Crystal, Space group, Method, Volume-specific absorption cross-section σ_abs/V of a small sphere in H₂O (400–700 nm) [μm²/μm³], Volume-specific absorption cross-section σ_abs/V of a small sphere in H₂O (700–1350 nm) [μm²/μm³]
tetragonal LaCu2Ag2, "I4/mmm, no. 139", DFT-r2SCAN, 26, 3.9
tetragonal Ta4AlP, "P4/mcc, no. 124", DFT-r2SCAN, 11, 4.5
orthorhombic YScCu2, "Amm2, no. 38", DFT-r2SCAN, 26, 5.7
EuIr4B4, P42/n, DFT-r2SCAN, 12, 5.1
trigonal BaMgPt2Si2, "P-3m1, no. 164", DFT-r2SCAN, 25, 4.7
YZnGe, P63/mmc, DFT-r2SCAN, 13, 3.4
hexagonal Y4GeN3, "P6_3/mmc, no. 194", DFT-r2SCAN, 26, 9.1
hexagonal Ni7Pd, "P-6m2, no. 187", DFT-r2SCAN, 14, 3.4